At the DFT (r2SCAN) level, GaCuBa (P4/nmm) shows an atomic volume of 29.6 Å³/atom. At the DFT (r2SCAN) level, ScNiRh2B (P4/mmm) shows a total magnetic moment per atom of 0.00 μB/atom.